Calculated properties

[HISS] Ti3MoIr2 (space group Cmmm, no. 65), biaxially strained by +0.5% in the (001) plane: density of states N(E) averaged over approximately E_F ± 0.2 eV = 0.116 states/eV per atom, E_strain = 1.282 meV atom⁻¹, ⟨σ_∥⟩ (tension positive) = 2.811 GPa
[LDA (VWN)] W3TiC4 (space group Cmmm): density of states N(E) averaged over approximately E_F ± 0.2 eV = 0.428 states/eV per atom
[r²SCAN] Ba2Sb (space group Fm-3m), on the lattice of Ba2As: density of states N(E) averaged over approximately E_F ± 0.2 eV = 0.642 states/eV per atom, average Fermi velocity = 3.813 10⁵ m/s, direction-averaged Drude plasma frequency = 2.587 eV, direction-averaged ρλ = 32.02 10⁻¹⁶ Ω m²
[HSE] NbCu2 (space group P6/mmm), on the lattice of NbAu2: density of states N(E) averaged over approximately E_F ± 0.2 eV = 0.266 states/eV per atom, average Fermi velocity = 5.234 10⁵ m/s
[r²SCAN] Ba2PdAuP2 (space group P-6m2, no. 187), at 2 gigapascals (remark: doubtful: the average over energy may be far from the value at the Fermi level itself, and can even change the other way): density of states N(E) averaged over approximately E_F ± 0.2 eV = 0.191 states/eV per atom
[LDA] YTaB4 (space group P6/mmm, no. 191), keeping the YVB4 lattice: density of states N(E) averaged over approximately E_F ± 0.2 eV = 0.135 states/eV per atom
[r²SCAN+SOC] CrMoNi8 (space group P4/m): density of states N(E) averaged over approximately E_F ± 0.2 eV = 1.104 states/eV per atom
[r²SCAN] CaRu2GeAs (space group I4mm, no. 107): density of states N(E) averaged over approximately E_F ± 0.2 eV = 0.512 states/eV per atom, direction-averaged Drude plasma frequency = 3.727 eV, in-plane Drude plasma frequency = 3.492 eV, Drude plasma energy ħω_p along the c axis = 4.158 eV, direction-averaged ρλ = 15.91 10⁻¹⁶ Ω m², product of resistivity and electron mean free path in the ab plane = 18.75 10⁻¹⁶ Ω m²
[GGA-PBEsol] AgAuO2 (space group Pmmm): density of states N(E) averaged over approximately E_F ± 0.2 eV = 0.343 states/eV per atom, average Fermi velocity = 3.083 10⁵ m/s
[r²SCAN+D3(BJ)-ATM] HfCu2Al (space group P63/mmc, no. 194): density of states N(E) averaged over approximately E_F ± 0.2 eV = 0.302 states/eV per atom
[vdW-DF-cx] TaNb3Se2 (space group P4mm), -1.5% biaxial strain in the (001) plane: density of states N(E) averaged over approximately E_F ± 0.2 eV = 0.697 states/eV per atom, E_strain = 9.354 meV atom⁻¹, ⟨σ_∥⟩ (tension positive) = -5.165 GPa
[vdW-DF2] CaY2Cu (space group P4/mmm): density of states N(E) averaged over approximately E_F ± 0.2 eV = 1.471 states/eV per atom, average Fermi velocity = 1.988 10⁵ m/s